With r2SCAN+rVV10, we obtain for trimethylaluminium adsorbed on a full inhibitor layer of aniline (bound by aniline → C6H6N* + ½ H2; 2.0 per nm²), less one molecule per cell, on bare W(110) surface (1.48 nm² cell) (remark: not checked against measurements) a molecular adsorption energy (negative if bound) of -2.20 eV.

With HSE06-D3(BJ)//r2SCAN+rVV10, we obtain for MoCl5 adsorbed on amorphous SiO2 with 4.1 OH per nm² (1.45 nm² cell) (remark: not checked against measurements; one patch of a glass that a learned potential made; the slab has a lower form) a molecular adsorption energy (negative if bound) of -1.15 eV.

Calculations on tetrakis(tert-butoxo)hafnium adsorbed on a full inhibitor layer of butanal (bound by butanal → C4H7O* + ½ H2; 3.8 per nm²), less one molecule per cell, on bare Ru(0001) surface (1.57 nm² cell) with optB88-vdW//r2SCAN+rVV10 (remark: not checked against measurements; the inhibitors move aside, over an unknown barrier) yield a molecular adsorption energy (negative if bound) of -1.57 eV.

Calculations on tetrakis(dimethylamido)hafnium adsorbed on a full inhibitor layer of aniline (bound by aniline + OH* → C6H6N* + H2O; 4.2 per nm²), less one molecule per cell, on native copper oxide modeled as Cu2O(100) with 5.6 bridging OH nm⁻² (1.43 nm² cell) with r2SCAN+rVV10 (remark: not checked against measurements) yield a molecular adsorption energy (negative if bound) of -0.92 eV.